First-principles data

The neutral point defect V_{As} (site 2 of 3) in tetragonal As7In8Sb (I-42m) (32-atom cell, from the pure elements) was studied in MACE-MPA-0 (machine-learned potential), where its E_form equals 1.9 eV.

The neutral point defect H_{i} in tetragonal Al5Mn2V (I4/mmm) (32-atom cell, from the pure elements) was studied in SOGGA (remark: doubtful: it includes the strain energy of another functional's geometry), where its E_form equals 0.2 eV.